| Compound | Symmetry | System | Functional | Remark | Result |
|---|---|---|---|---|---|
| electron-impact cracking of WO(NH₂) gas to W(NH₂)⁺ + O + 2e⁻ | - | - | CCSD(T)//ωB97X-D3(BJ) | not checked against measurements | 0 K thermochemical threshold energy 14.26 eV |
| OH-terminated MgO(111) (initial bridging hydroxyl density 13.1 nm⁻²) with HF adsorbed at a coverage of 6.6 nm⁻² | - | removal of one surface atom as MgF2(g), surface area of 0.92 nm² per cell | rev-vdW-DF2//r2SCAN+rVV10 | not checked against measurements; a rebuilt layer, which a real surface needn't reach; an upper bound | lowest removal energy found among the sites, with any ligands supplied by the surface 5.31 eV |
| amorphous HfO2 with 6.7 OH per nm² | - | O atom (in CH3O3S; bonded to S) of reacted MeSO3H (split into CH3O3S (on Hf) and H (on O)), coverage 0.84 per nm² | HSE06 ΔSCF on r2SCAN+rVV10 geometries | not checked against measurements; one small patch, and a learned potential made the glass; other products may be lower | O 1s core-level shift vs. S-bonded O in gaseous MeSO3H -2.18 eV |
| bare Ru(0001) | - | ordered monolayer of the phosphonic acid C6H7O3P (R-PO(OH)2 → RPO3H* + ½ H2, R = phenyl), 3.97 molecules per nm², 2 per cell | optB88-vdW on rev-vdW-DF2 geometries | not checked against measurements; noisy by about 0.05 eV | work function of the unfunctionalized surface 5.32 eV |
| methylated amorphous SiO₂ with 2.8 Si-CH₃/nm² and 1.4 OH/nm² (model of SiOCH) | - | reaction O-H* + TaCl5 → O-TaCl4* + HCl at a full inhibitor layer of (dimethylamino)trimethylsilane (bound by SiMe3(NMe2) + H* → SiC3H9* + C2H7N; 0.7 per nm²), 1.45 nm² periodic slab, gas held at 10 Pa | transition-state theory on HSE06-D3(BJ)//r2SCAN+rVV10 | not checked against measurements; one patch of a glass that a learned potential made; the slab may have a lower form; with estimated vibrations | log10 of the forward rate constant from the adsorbed state (s⁻¹) at 400 °C -3.2 |
| diamond cubic Si | - | antimony-nitrogen pair (Sb_Si–Nᵢ), charge +1, spin 1/2, about Cs symmetry, nucleus: Si with 4 Si at 2.33 to 2.36 Å, 3.72 Å from the atom with the most spin, mean of 2 alike | hybrid DFT (HSE06) | sensitive to the k-mesh; the isotropic part lacks core polarization | isotropic hyperfine interaction with the ²⁹Si nucleus -24.2 MHz; anisotropic ²⁹Si hyperfine constant b (A∥ = a + 2b) -3.68 MHz |
| cleavage of the Ge–O bond by aqueous OH⁻ in the Ge(OH)₃-OGeH₃ cluster model of GeO₂ | - | microsolvated by 3 extra waters, 1 mol/L etchant, associative route | ωB97M-V/SMD//B3LYP-D4 | this method missed its lab check | overall free-energy barrier ΔG‡ (25 °C, largest climb from the reactants or any earlier minimum) 39.2 kJ/mol; log10 of the Eyring rate constant per bond (s⁻¹) at 25 °C and 1 M etchant 5.9 |
| amorphous InGaZnO4 of low density (4.75 g/cm³) | - | Zn atom (bonded to 4 O at 1.91 to 2.05 Å), defect-free, quenched sample 2 | DFT (r2SCAN) | such values missed their lab check; a learned potential made the glass | ⁶⁷Zn NMR quadrupolar coupling parameter C_Q -18.4 MHz; EFG asymmetry parameter η 0.15 |
| isolated SnO₂(100) slab of 4 cation planes built from the α-PbO₂-like Pbcn phase | - | orientation given in the axes of a 4.7 × 5.7 × 5.2 Å cell, both faces clean | r2SCAN+rVV10 | not checked against measurements; the k-mesh can miss a band edge | electron affinity E_vac − EC (bulk EC, avg. of both faces) 6.85 eV |
| the gas-phase reaction Sr(iPr-amd)2 + H2O → Sr(OH)(iPr-amd) + HiPr-amd | - | iPr-amd: N,N'-diisopropylacetamidinato | ωB97M(2)//PBE0-D3(BJ) | not checked against measurements | enthalpy of reaction at 298 K 39.2 kJ/mol |
| AlAs | F-43m | (110) surface, 18.1 Å slab, relaxed in the 1×1 cell, cut between atomic planes 2.01 Å apart, with Al and As outermost on both sides, for the Al atom 0.68 Å below the outermost atom | DFT (r2SCAN) | - | z − z_bulk (z along the outward surface normal) -0.47 Å; lateral atomic relaxation from the bulk-truncated position 0.42 Å; net Bader charge 1.88 e; closest Al-As contact 2.416 Å |
| hydroxylated monoclinic ZrO2(-111), with 4.5 bridging OH per nm² | - | reaction butanal → C4H7O* + H* (as an enolate), 1.33 nm² cell, gas at 10 Pa | transition-state theory on rev-vdW-DF2//r2SCAN+rVV10 | this method missed its lab check on sticking probabilities; a by-product's leaving isn't counted; includes a rearrangement of the surface; the product can fall back, so it assumes a further step that takes 1 s; with estimated vibrations | log10(net TOF / s⁻¹) at 150 °C, without competing reactions -7.0; log10(net TOF / s⁻¹) at 250 °C, without competing reactions -8.5; log10(net TOF / s⁻¹) at 350 °C, without competing reactions -9.5; log10(net TOF / s⁻¹) at 450 °C, without competing reactions -10.2 |
| gaseous MoCp2F2⁻ | - | quartet, rearranged, anion of: bis(cyclopentadienyl)difluoromolybdenum | ωB97X-D3(BJ) | - | Mo-C distance (min.) 2.310 Å; Mo-F distance (min.) 1.982 Å |
| reaction Al(N(CH3)2)(Cp)* → Al(N(CH3)2)* + (Cp)* on Al-terminated Al3Ta(110) | - | - | rev-vdW-DF2 | this method missed its lab check | forward barrier Ea,fwd, referenced to the adsorbed reactant 1.28 eV |
| SiH₃⁻ formation from gaseous Ge(SiH₃)₂ by electron-induced ion-pair dissociation, leaving Ge(SiH₃)⁺ | - | - | CCSD(T)//ωB97X-D3(BJ) | not checked against measurements | 0 K thermochemical threshold energy 8.63 eV |
| amorphous In-Ga-Zn oxide (In:Ga:Zn = 1:1:2) | - | O atom (bonded to 2 In and 1 Ga; 3.29 Å from the defect) at an O vacancy (charge +2; the missing O was bonded to 1 In, 1 Ga and 2 Zn; nearest metals Zn at 2.4 Å, Zn at 2.4 Å, Ga at 2.6 Å, Zn at 3.3 Å and Ga at 3.4 Å) | DFT (r2SCAN) | not checked against measurements; a learned potential made the glass; includes a lasting rearrangement of the glass; without the cell's charged background, about 0.2 eV higher per unit of positive charge; with the core hole its sign may differ | ΔEB(O 1s, initial state) with respect to the pristine-film O average 0.12 eV; initial-state oxygen 1s core-electron binding energy minus that of the same atom without the defect 0.02 eV |